1. atomic O adsorbed on Mo(110) precovered with 8.9 C per nm², 1.12 nm² cell: rev-vdW-DF2 (remark: the surface itself rearranges; the layer has a lower arrangement that the search missed; may include a further rebuilding of the surface) sum of net atomic Bader charges over the adsorbate -1.08 e, work function change upon adsorption, ΔΦ 0.04 eV, largest harmonic frequency of the adsorbed species 505 cm-1
2. CH₂CHC/Ir(211): rev-vdW-DF2 sum of net atomic Bader charges over the adsorbate -0.40 e, change in work function due to adsorption of one adsorbate per 1.09 nm² -0.39 eV, largest harmonic frequency of the adsorbed species 3025 cm-1
3. Ta(cyclo[CCHCHCHCH]) adsorbed on Al-terminated Al3Ta(110): rev-vdW-DF2 sum of net atomic Bader charges over the adsorbate -0.85 e, change in work function due to adsorption of one adsorbate per 1.4 nm² -0.05 eV, largest harmonic frequency of the adsorbed species 3143 cm-1
4. HCOOH adsorbed on bare AlN(10-10), coverage 1.08 per nm², intact: r²SCAN+rVV10 (remark: at best metastable, as a reacted form is lower in r2SCAN+rVV10) adsorbate charge state from Bader charge analysis (net charge, electron gain negative) -0.56 e, adsorption-induced vacuum level shift 0.80 eV